DFT results

## In₃GaGeTe₄ in Pa3̄
r2SCAN+rVV10 results
volume per atom: 31.6 Å³/atom